Task: estimate the r2SCAN ΔSCF on HSE06 geometries result for an O atom (bonded to 2 Hf at 1.93 to 1.95 Å with an angle of 149°; 5.7 Å from the defect's centre; 4.8 Å into the amorphous HfO2 from the interface) at an O vacancy (charge 0; 1.7 Å into the amorphous HfO2 from the interface) in a stack of amorphous HfO2 on amorphous Al2O3 (remark: atoms' shifts narrowly missed their lab check; one small model of the interface).
Answer: O 1s BE shift (reference: mean peak position inside the amorphous HfO₂, defect absent) -0.36 eV

Q: What does r2SCAN meta-GGA give for the B-H pair (B_Al–Hᵢ) in wurtzite AlN (P6₃mc) (most stable geometry for each charge state) (remark: not checked against measurements)?
A: The Ω_rel for q = +1 with EF at the valence-band maximum is -3.0 Å3, the relaxation volume in charge state +1 with the Fermi level at the conduction band minimum is 3.7 Å3, the gradient of formation energy against tensile biaxial strain, (001) plane, charge +1, p-type limit (EF at VBM) is 117 meV/%, the strain derivative of the defect formation energy for uniaxial stress along [100] (tensile strain positive), charge state +1, EF at the VBM, minimum over defect orientations is 1 meV/% and the maximum strain derivative of the defect formation energy over orientations, uniaxial tension along [100], charge state +1, Fermi level at the VBM is 124 meV/%.

Q: What does r2SCAN+rVV10 give for the H₂S adsorption complex on clean Pt(111) (adsorbed as the whole molecule, 0.94 per square nanometre)?
A: The E_def,surf is 0.08 eV, the E_def(adsorbate) is 0.01 eV, the interaction term of the adsorption energy, with adsorbate and surface in their deformed geometries is -1.31 eV, the non-local van der Waals contribution to the adsorption energy is -0.24 eV, the zero-point vibrational energy difference upon adsorption is 0.08 eV and the highest adsorbate harmonic frequency is 2567 1/cm.

Task: estimate the RPBE ΔSCF on r2SCAN+rVV10 geometries result for an As atom (in AsH2; bonded to 2 H, and to 2 Ta of the surface) of reacted AsH3 (split into AsH2 (on Ta) and H (on Ta)) on clean cubic TaN(100) in a distorted geometry (adsorption density 0.65 nm⁻²) (remark: its lab check passed, but had no case like this; the thin slab distorts; the surface is metastable, as it has a lower form; the slab is probably too thin, so it may be 0.4 eV off; its calibration, in a metal, may not carry over; other products may be lower).
Answer: Fermi-referenced As 3d5/2 XPS binding energy calibrated to a single measured peak 41.87 eV

Task: estimate the rev-vdW-DF2//r2SCAN+rVV10 result for bis(ethylcyclopentadienyl)ruthenium adsorbed on a full inhibitor layer of methanesulfonic acid (bound by MeSO3H + OH* → CH3SO3* + H2O; 3.4 per nm²) on amorphous SiO₂ with 4.1 OH/nm² (supercell area of 1.45 nm²) (remark: not checked against measurements; one patch of a glass that a learned potential made; the slab has a lower form).
Answer: molecular E_ads, negative for exothermic adsorption -0.69 eV

Q: What does r2SCAN+rVV10 give for the reaction Si-C + H2O → Si-OH + H-C of one molecule with one Si-C bond in CH₂-bridged OSG (SiCOH) with CH₂ at 25% of the bridging sites (modeled as Si₃₂C₁₆O₄₈H₃₂) (on average for 3 bonds taken as representative) (remark: this method missed its lab check on reaction energies; the glass is a bond-switching model)?
A: The overall reaction energy from the free gas molecule and guest-free glass to the product (negative if downhill) is -0.34 eV.

Q: What does ωB97M-V/SMD//B3LYP-D4 give for the fifth transition state in the aqueous cleavage of the Si-N bond of SiH(NH2)2-NHSiH3 (a cluster model of hydrogen-rich nitride or polysilazane) by water (helped by H3PO4) (3 further explicit waters, etchant at 1 mol/L, associative path; at this point: Si-O breaks)?
A: The WBI(Si–N_leaving) is 0.69, the IAO charge on the central Si atom is 1.50 e and the leaving N atom charge (IAO) is -1.20 e.

Q: What does transition-state theory on r2SCAN+rVV10 give for a single adatom of Mo on Cu(100) with one quarter of its top-layer sites taken by Al (remark: not checked against measurements; the added element's arrangement is assumed)?
A: The rate constant k_hop(25 °C) per path, easiest direction is 12000 s⁻¹, the rate constant k_hop(100 °C) per path, easiest direction is 560000 s⁻¹, the rate constant k_hop(250 °C) per path, easiest direction is 4.7e+07 s⁻¹ and the rate constant k_hop(400 °C) per path, easiest direction is 5.4e+08 s⁻¹.

Q: What does r2SCAN+rVV10 on rescaled r2SCAN geometries give for Cl trapped at a vacancy of Ti in TiAl3 (I4/mmm) (Cl next to 3 Ti and 9 Al, one Al atom moved from its own site to a site of Ti, including the vacancy's formation, Cl taken from HCl with release of H2, removed Ti referred to the pure element) (remark: not checked against measurements)?
A: The solution energy without ZPE correction is 3.91 eV and the ZPE-corrected solution energy (ZPE from r2SCAN) is 3.90 eV.

Task: estimate the HSE06 (partly with r2SCAN force constants) + T-matrix result for Si-site Rh (Rh_Si) in 4H-CSi (4H, hexagonal Si site, charge state +1) (remark: not checked against measurements; the defect's scattering is probably a little low; a weak resonance can come from the cell's size; from a small supercell, whose images affect the defect strongly).
Answer: resonant frequency of phonon–defect scattering 4.6 THz

Q: What does scalar-relativistic r2SCAN give for a free pair of neutral lithium and calcium atoms (lowest state found, positive when the dipole vector (− to +) points toward Ca)?
A: The dipole at 0.07 Å internuclear separation is 1.58 D, the dipole at 0.1 Å internuclear separation is 1.79 D, the dipole at 0.125 Å internuclear separation is 1.38 D, the dipole at 0.15 Å internuclear separation is 1.25 D, the dipole at 0.2 Å internuclear separation is 1.04 D and the dipole at 0.25 Å internuclear separation is 0.88 D.

Q: What does rev-vdW-DF2//r2SCAN+rVV10 give for an inhibitor layer of (dimethylamino)trimethylsilane (bound by SiMe3(NMe2) → SiC3H9* + C2H6N*, opening a bond of the surface) on amorphous Si₃N₄ functionalized with fluorine at 4.3 atoms/nm² and NH at 4.3 groups/nm² (supercell area of 1.16 nm²) (remark: r2SCAN+rVV10 missed its lab check on layers' densities and losses; another form might fill its gaps; one patch of a glass that a learned potential made; the slab has a lower form; this layer may not form)?
A: The saturation packing density, limited by available sites or by a loss of over 0.6 eV in energy gain relative to the first molecule is 0.9 molecules per nm².

Q: What does r2SCAN meta-GGA give for monoclinic (P21/c) HfO2 with Al on 12.5% of the cation sites and compensating vacancies on 3.12% of the O sites, with the dopants clustered on neighbouring sites (unstrained Hf₂₈Al₄O₆₂ supercell) (remark: not checked against measurements)?
A: The energy relative to the polar o-phase (Pca2_1) is -44.7 meV per formula unit.

Q: What does PBE0-D3(BJ)//ωB97X-D3(BJ) give for the gas-phase dissociative electron attachment e⁻ + SiMe3(dmp) → SiMe3 + dmp⁻ (dmp: 3-dimethylaminopropyl) (remark: not checked against measurements)?
A: The thermodynamic threshold (T = 0 K) is 3.75 eV.

Task: estimate the ωB97M(2)//PBE0-D3(BJ) result for the gas-phase reaction SeH(OMe) → SeH2 + HCHO (remark: not checked against measurements).
Answer: reaction enthalpy at 298 K -18.8 kJ mol⁻¹

Task: estimate the ωB97M-V//r2SCAN+rVV10 result for the reaction LaH* + 2 F* → La vacancy + LaHF2(g) at a top La atom (originally bonded to 9 F) on LaF₃ surface with (0001) orientation (cell area 1.33 nm²) (remark: not checked against measurements).
Answer: desorption energy of the volatile etch product 6.65 eV

Task: estimate the PBE0-D3(BJ) result for gaseous Zr(CH3O)(MeCp)2(CH3).
Answer: magnitude of the electric dipole moment, μ 1.72 D, ε_HOMO -6.19 eV, theoretical ΔE_HOMO-LUMO 5.75 eV, zero-point correction 790.4 kJ mol⁻¹ and S° at 298 K 577 J/(mol K)

Task: estimate the RPBE//r2SCAN+rVV10 result for the etch reaction SnF4(s) + NH3(g) → SnF4(NH3)(g) of bulk SnF₄ crystal (I4/mmm) (remark: only r2SCAN+rVV10 has a lab check's verdict).
Answer: overall ΔE per removed atom -0.63 eV

Q: What does RPBE//rev-vdW-DF2 give for a NH adsorbate layer on Si-terminated IrSi(011), indexed with b < a < c (A = 1.57 nm²) (remark: not checked against measurements; the surface itself rearranges; at best metastable in rev-vdW-DF2; the thin slab's top layer has slid)?
A: The mean energy of formation per adsorbate from NH₃(g) and H₂(g) at 17.8 per nm² is 1.32 eV.

Q: What does r2SCAN+rVV10//rev-vdW-DF2 give for rock-salt ScP (Fm-3m) (remark: not checked against measurements; counts from a magnetic state of an element, which rev-vdW-DF2 finds nonmagnetic)?
A: The ΔfH at T = 298 K, harmonic, referenced to Sc(s) + black P is -1.718 eV atom⁻¹.

Task: estimate the harmonic transition-state theory on rev-vdW-DF2 result for the surface reaction CH₂C* + O* ⟶ CHC* + OH* on the Mo(321) slab (remark: this method missed its lab check on barriers).
Answer: lg(kf/s⁻¹) at 200 °C, site-normalised, unit coverages 1.1, lg(kf/s⁻¹) at 300 °C, site-normalised, unit coverages 3.3, lg(kf/s⁻¹) at 400 °C, site-normalised, unit coverages 4.8 and log10 of the reverse rate constant in s⁻¹ at 300 °C, per site at unit coverages 3.4

Q: What does scalar-relativistic Hartree-Fock give for a free pair of neutral rubidium and technetium atoms (lowest electronic state found, unrestricted calculation) (remark: unlike r2SCAN's)?
A: The net number of unpaired electrons at 0.3 Å is 2, the net number of unpaired electrons at 1.6 Å is 2, the net number of unpaired electrons at 1.8 Å is 2 and the net number of unpaired electrons at 2 Å is 4.

Q: What does HSE06 hybrid DFT give for interstitial O in a stack of monoclinic HfO2(001) between TaN(001) electrodes (3.4 Å inside the electrode from interface 1, 7.5×10¹³ per cm²) (remark: one site in one model; includes a wider rearrangement of the stack; not checked against measurements)?
A: The formation energy with the electron reservoir at the electrode Fermi level and O₂ molecules as the atomic reservoir is -2.06 eV.

Q: What does r2SCAN meta-GGA give for V_O defect in amorphous In-Ga-Zn oxide, In/Ga/Zn = 2/1/2 (structure 3, 161 atoms per cell, EF = EC, μ = ½E(O₂)) (remark: a learned potential made the glass; not checked against measurements)?
A: The E_form,min + E_mig (long-range), charge +2 is 3.07 eV.